Computed values

compound, space group, theory, remark, energy of formation [eV/atom]
InSc₂YN₄, #10, DFT-PBEsol, -, -1.43
Ni₂Pd₅Co₃, #156, MACE-MPA-0 (machine-learned potential), -, 0.08
PdK₂F₃Br, #38, SevenNet-l3i5 (machine-learned potential), -, -1.96
Cd₃ZnAs₄O₁₄, #1, DFT (LDA), doubtful: it includes the strain energy of another functional's geometry, -1.45